First-principles data

We ran DFT (PBE) on CoPtNi₂Al₄ (space group I4/mmm) (-1.5% biaxial strain in the (001) plane) and found that its volume per atom is 13 Å³ per atom.